First-principles data

formula & space group & case & theory & remark & result \\
\hline
low-density a-InGaZnO₄ model with ρ = 5.24 g·cm⁻³ & - & O atom (bonded to 2 In and 1 Ga; 3.86 Å from the defect) at an O vacancy (charge +2; the missing O was bonded to 1 In and 3 Zn; nearest metals In at 2.2 Å, Zn at 2.3 Å, Zn at 2.4 Å, Zn at 2.5 Å and Ga at 3.6 Å) & HSE06 on r2SCAN geometries & such values missed their lab check; a learned potential made the glass; includes a lasting rearrangement of the glass & quadrupole coupling C_Q of ¹⁷O 5.74 MHz \\
polar orthorhombic (Pca21) ZrO2 with Ni on 6.25% of the cation sites and compensating vacancies on 3.12% of the O sites & - & stress-free, one quasi-random Zr30Ni2O62 cell, uniform polarization reversal with the polar and spacer layers swapping roles & r²SCAN & not checked against measurements & switching barrier 27.1 meV per formula unit; energy of the reversed state relative to the start, with the dopants left in place 19.0 meV per formula unit; spontaneous polarization (half the charge switched along c) 40.8 μC/cm² \\
self-trapped holes (a peroxide at charge +2) in amorphous In-Ga oxide (In:Ga = 1:5) & - & on atoms within a few Å of an O site at the top of the valence band, originally bonded to Ga at 1.81 Å, Ga at 1.98 Å, In at 2.07 Å & HISS & a learned potential made the glass; not checked against measurements, and a related check on crystals missed; a single hole may be bound too weakly; one site in one model & transition level below conduction band (+2/+1) 2.55 eV; transition level below conduction band (+1/0) 2.98 eV; transition level above valence band (+2/+1) 1.67 eV; transition level above valence band (+1/0) 1.24 eV \\
ruthenium aluminide & Pm-3m, no. 221 & V_Al–Cl complex, Cl adjacent to 8 Ru and 6 Al & PBEsol on rescaled r2SCAN geometries & not checked against measurements; the lone vacancy reconstructs, with one Ru atom moved from its own site to a site of Al & binding energy of interstitial Cl to the vacancy (positive if they attract, without zero-point energy) 4.41 eV; binding energy of interstitial Cl to the vacancy (positive if they attract, with zero-point energy from r2SCAN) 4.45 eV \\